Simulation summary

Within PBE, the neutral V_Fe defect in NiFe (space group R-3m, No. 166) (32-atom cell) is found to have an average DOS within approximately ±0.4 eV of the Fermi level of 1.113 states/eV per atom, a near-EF spin polarization of -54.28 %, a total magnetization of the cell of 49.1 Bohr magnetons and a maximum atom-resolved spin moment of 2.602 Bohr magnetons.
ordered Sn0.5Si1.5GeC (space group P3m1, No. 156) was studied in PBEsol (remark: doubtful), where its average DOS within approximately ±0.4 eV of the Fermi level equals 0.120 states/eV per atom.
Within r2SCAN, the neutral V_Ge defect (next to 3 Pd and 6 Ti) in TiPdGe (space group P31m, No. 157) (27-atom cell) is found to have an average DOS within approximately ±0.4 eV of the Fermi level of 0.616 states/eV per atom.
NbSb2O3 (space group P4/mmm, No. 123) was studied in r2SCAN+rVV10, where its average DOS within approximately ±0.4 eV of the Fermi level equals 0.378 states/eV per atom.
potarite (PdHg) (space group P4/mmm) was studied in PBE, where its average DOS within approximately ±0.4 eV of the Fermi level equals 0.318 states/eV per atom.
Zn substituting for Al in B2 AlRh (space group Pm-3m) (1 in 16) was studied in AM05 (remark: doubtful), where its average DOS within approximately ±0.4 eV of the Fermi level equals 0.257 states/eV per atom.
Within r2SCAN, a neutral W vacancy (site 3 of 3) in TiW2 (space group Cmmm) (36-atom cell) is found to have an average DOS within approximately ±0.4 eV of the Fermi level of 0.931 states/eV per atom.
rock-salt zirconium(III) nitride (space group Fm-3m, No. 225) was studied in LDA, where its average DOS within approximately ±0.4 eV of the Fermi level equals 0.324 states/eV per atom.
Within rev-vdW-DF2, ordered Ta0.5Nb0.5Ru3 (space group P4/mmm, No. 123) is found to have an average DOS within approximately ±0.4 eV of the Fermi level of 1.052 states/eV per atom.
ScCd3 (space group P6_3/mmc, No. 194) was studied in PBE, where its average DOS within approximately ±0.4 eV of the Fermi level equals 0.609 states/eV per atom.
The W_Zr defect in HfZrAl (space group Ima2, No. 46) (25% W) was studied in r2SCAN, where its average DOS within approximately ±0.4 eV of the Fermi level equals 0.671 states/eV per atom.
AgTaS3 (space group Cmcm, No. 63) was studied in r2SCAN, where its average DOS within approximately ±0.4 eV of the Fermi level equals 0.041 states/eV per atom.